Computed values

the gas-phase dissociation SiEt4 → SiEt3 + C2H5; PBE0-D3(BJ)//ωB97X-D3(BJ) (remark: not checked against measurements); bond dissociation energy at 0 K 3.58 eV